Simulation summary

Calculations on Ti4Co3CaO12 in Im-3, No. 204 with r2SCAN+U yield a cell volume per atom of 10.3 Å3/atom.